[DFT-r2SCAN] NbMn2 (P63/mmc): net magnetic moment μ = 0.0 Bohr magnetons per atom
[r²SCAN+rVV10] Hg2CdZnPo4 (No. 121): formation energy from the elements = -0.1 eV/atom
[r²SCAN with spin-orbit coupling] Li2ZnGeSe4 (I-4): conduction-band-edge spin splitting calculated with r²SCAN = 2 meV, CBM Rashba splitting parameter calculated with r²SCAN = 0.10 eV Å, proportion of conduction band edge spin polarization along one axis, r2SCAN meta-GGA = 91 %, overall weight of one spin axis in the CB-edge spin texture with the r2SCAN meta-GGA = 49 %, valley splitting Δv of the valence band edge at the r²SCAN level = 0.000 meV
[DFT-r2SCAN] LaLu4S5 (No. 139), spin polarization neglected: density ρ = 8.04 g cm⁻³, atomisation energy per atom = 5.68 eV/atom, electronic density of states at the Fermi level N(EF) = 0.45 per eV per atom
[DFT-PBE] La2B7C (No. 100), spin polarization neglected: density ρ = 5.61 g cm⁻³, atomisation energy per atom = 6.42 eV/atom, electronic density of states at the Fermi level N(EF) = 0.17 per eV per atom
[r²SCAN+U] MnPa2O6 (No. 63): V/N = 13 Å³/atom
[r²SCAN+rVV10] K2W3Mo3Te6 (No. 6), spin polarization neglected: formation energy from the elements = -0.4 eV/atom
[DFT-r2SCAN] RhRuO4 (No. 65): V/N = 10 Å³/atom
[DFT-r2SCAN] B3O3N (No. 155): density ρ = 2.35 g cm⁻³, decomposition energy ΔEd (compound minus competing phases) = 95 meV per atom, atomisation energy per atom = 6.67 eV/atom
[DFT-r2SCAN] BaRhF8 (No. 2): max. atomic moment = 1.10 Bohr magnetons, magnetization = 0.25 T, absolute value of the spin polarization at EF = 100 %, energetic preference for ferromagnetism over the lowest-lying alternative ordering = 20 meV per magnetic atom
[DFT-r2SCAN] CaMgCo2O6 (C2/c): V/N = 12 Å³/atom
[DFT-HSE06] Na2HgF4 (Pbam): calculated smallest valence-to-conduction band separation at the same k-point = 4.21 eV
[DFT-PBE] HfNb2O7 (No. 166): formation energy from the elements = -2.9 eV/atom
[DFT-r2SCAN] LaReO2N (No. 62): max. atomic moment = 0.97 Bohr magnetons, magnetization = 0.00 T, energetic preference for ferromagnetism over the lowest-lying alternative ordering = -42 meV per magnetic atom
[r²SCAN+rVV10] TlYAgTe4 (No. 129): formation energy from the elements = -0.7 eV/atom
[DFT-r2SCAN] Eu2BN2I (R-3m): density ρ = 5.83 g cm⁻³, decomposition energy ΔEd (compound minus competing phases) = -28 meV per atom, atomisation energy per atom = 5.03 eV/atom [experiment: Eu2BN2I (monoclinic): density = 5.57 g/cm³ (X-ray density from lattice parameters)]